Ca2NiGa2 [C2/m] | r2SCAN | bulk modulus: 52 GPa
GeP2S6 [R3] | r²SCAN+rVV10 | shear modulus: 19.0 GPa | Young's modulus: 46.5 GPa | Poisson ratio: 0.22 | density: 2.84 g/cm³ | hydrostatic bulk modulus: 23.6 GPa | universal anisotropy index: 4.9
Rh3ZnGa2 [P-3m1] | r2SCAN | interband ε2 (3 eV): 13 | interband ε2 (5 eV): 4.4
Ba8Bi3PBr4 [R-3m] | r²SCAN+rVV10 | electrons per atom (filled shells, P 3p): 5.0 | band centre from the valence band top (filled shells, P 3p): -0.83 eV | electrons per atom (filled shells, Br 4p): 5.8 | band centre from the valence band top (filled shells, Br 4p): -4.56 eV
YCuAg [P21/c] | r2SCAN | mean Bader charge (Y): 1.65 e | mean Bader charge (Cu): -0.80 e | mean Bader charge (Ag): -0.85 e
As5Te7At [Cm] | r²SCAN+rVV10 | energy above hull: 13 meV/atom | density: 6.22 g/cm³ | formation energy with spin-orbit coupling: -0.001 eV/atom
YAuIn [P-62m] | r2SCAN | plasma frequency: 3.37 eV | rms Fermi velocity: 5.59 ×10⁵ m/s | resistivity times mean free path: 25.5 ×10⁻¹⁶ Ω m² | lowest plasma frequency: 1.73 eV | highest plasma frequency: 5.29 eV | resistivity times mean free path along best axis: 10.9 ×10⁻¹⁶ Ω m²
TbRhZn [Pnma] | r2SCAN | interband ε2 (0.5 eV): 71 | interband ε2 (0.75 eV): 42 | interband ε2 (1 eV): 35 | interband ε2 (1.25 eV): 28 | interband ε2 (1.5 eV): 24 | interband ε2 (2 eV): 22